First-principles data

HZO (Pc), Ga–vacancy defect pair (Ga(Hf)–v(O)), polar orthorhombic phase, Hf and Zr in alternate (001) planes, charge 0, spin 1/2, on the O site with 2 Hf and 1 Zr at a mean 2.11 Å, about C1 symmetry, nucleus: O with 1 Ga at 1.99 Å and 2 Zr at 2.01 to 2.13 Å, 1.99 Å from the atom with the most spin by PBEsol on HSE06 geometries (remark: this charge is never the stable one) -> isotropic ¹⁷O hyperfine coupling a -25.7 MHz, axial ¹⁷O hyperfine coupling b (A∥ = a + 2b) -6.14 MHz, quadrupole coupling eQVzz/h of ¹⁷O -2.49 MHz, net spin on the atom (in its Voronoi cell) 0.045 electrons